Simulation summary

According to PBEsol, Nb2WCN2 (P3m1) (uniaxial [0001] strain of +0.8%) has a DOS near EF (about ±0.2 eV) of 0.179 states/eV per atom. According to PBEsol, elemental tin (Sn) (Pm-3m) (remark: doubtful) has a DOS near EF (about ±0.4 eV) of 0.534 states/eV per atom. At the PBE level, Li2TaNbO6 (R3) (applied [11-20]–[0001] shear of +1.5%) shows a calculated energy band gap of 3.49 eV. According to Stillinger-Weber (force field), Cd2ZnS3 (Imm2) has an atomic volume of 23.0 A^3/atom. At the rSCAN level, BaPO3 (P21/c) (+1.5% uniaxial strain along [100]) shows a hole effective mass (harmonic mean over directions) of 3.123 m₀. At the PBEsol level, Pb3SnTi2O9 (Cm) shows a hole effective mass (harmonic mean over directions) of 0.605 m₀. According to PET-OMat-S (machine-learned potential), Ag3AuCu2Sn2 (Amm2) has a heat of formation of 0.01 eV per atom. According to PBE, Fe5Co2 (C2/m) (remark: doubtful: it includes the strain energy of another functional's geometry) has a heat of formation of -0.01 eV per atom. According to PBE, InAl3P4 (R3m) (+1.5% biaxial (10-10) strain at constant perpendicular cell length) has a hole effective mass (harmonic mean over directions) of 0.337 m₀, an elastic strain energy of 5.509 meV atom⁻¹ and an average in-plane stress (tensile positive) of 2.601 GPa. At the PBEsol level, NaBBr4 (Cmcm) shows a calculated minimum direct band gap of 4.406 eV. According to r2SCAN, rhombohedral Al4C3 (R-3m) (-3% biaxial strain in the (0001) plane) has an elastic strain energy of 31.95 meV atom⁻¹ and an average in-plane stress (tensile positive) of -15.73 GPa. At the PBE+D3(BJ) level, In3GaS4 (Pm) shows a lowest Γ-point phonon frequency excluding acoustic modes (imaginary reported as negative) of 49.57 cm^-1. According to PBE, AlBi2FeO6 (R3) has a heat of formation of -1.63 eV per atom. At the PBEsol level, Ba3GaPO7 (P63mc) (remark: doubtful: it includes the strain energy of another functional's geometry) shows a heat of formation of -2.55 eV per atom. According to PET-OMAD-S (machine-learned potential), HfZrTiN3 (Imm2) (-1.6% uniaxial strain along [100]) has an elastic strain energy of 2.861 meV atom⁻¹ and a σ_uniaxial (tensile > 0) of -5.386 GPa. According to r2SCAN, TiV4Si3 (I4/mcm) (biaxially strained by -2.4% in the (001) plane) has an atomic volume of 12.9 A^3/atom.